NiPSe3 (C2/m): calculated and measured properties

### Band gap
| source | value | notes |
|---|---|---|
| HSE06 | 2.42 eV | calculated |
| r²SCAN+rVV10 | 1.22 eV | calculated |
| PBE | 0.31 eV | calculated |
| lab | 1.2 eV | optical gap |